BaAg2Cl8 (I422) by r2SCAN → C11 23.65 GPa, C12 13.47 GPa, C13 11.49 GPa, C33 25.29 GPa, C44 0.28 GPa
Al2SnTe (I-42d) by HSE06 → theoretical lowest direct bandgap 1.769 eV
HfV2Mo3 (Cmmm) by r2SCAN → bulk resistivity at room temperature 16 micro-ohm cm
rock-salt lead selenide (Fm-3m), +0.5% (110) biaxial strain by rev-vdW-DF2 (remark: without LO-TO splitting) → ω_max(Γ) 49 cm-1 [measured: unstrained PbSe (Fm-3m): zone-centre TO phonon 44 cm⁻¹ (300 K)]
Ta2Mo3 (R-3m) by HSE06 → C33 340.4 GPa, C44 137.3 GPa, Voigt-Reuss-Hill Poisson ratio ν_VRH 0.313, polycrystalline longitudinal sound velocity 5.519 km s⁻¹, polycrystalline transverse sound velocity 2.878 km s⁻¹, Debye temperature (elastic) 377.8 K
La2Cu4Zn3Hg (C222) by r2SCAN → theoretical bandgap energy 0.0 eV
Y2HfN3 (P-3m1) by PBEsol → atomic volume 13 Å^3/atom
CsClF6 (R-3m) by DD-RSH-CAM → theoretical bandgap energy 6.9 eV